First-principles data

1. self-supporting (101)-cut sheet of orthorhombic HfO2 (polar space group Pmn2_1, No. 31) made up of 6 layers of cations, indexed on a 3.4 × 5.1 × 3.8 Å cell, 1×2 cell, with 1 × (O²⁻ added on the positive face and O²⁻ taken off on the negative face) per 52 Å² cell: r2SCAN+rVV10 (remark: not checked against measurements; it may have no barrier to the lower form; only metastable) mean bond length of O bound to 2 cations (at the polarization's negative face) 1.95 Å, mean Bader charge of O bound to 2 cations (at the polarization's negative face) -1.22 e, mean bond length of O bound to 3 cations (at the polarization's negative face) 2.12 Å, mean Bader charge of O bound to 3 cations (at the polarization's negative face) -1.34 e